Calculated properties

Calculations on Fe4Ni3 (I4/mmm) (uniaxial [001] strain of -2.4%) with r2SCAN meta-GGA yield a net magnetization of 1.88 μB/atom. With HSE06 hybrid DFT, we obtain for NpSi2 (C2/c) (biaxial ε∥ = +4.5%, (001) plane) a net magnetization of 0.00 μB/atom.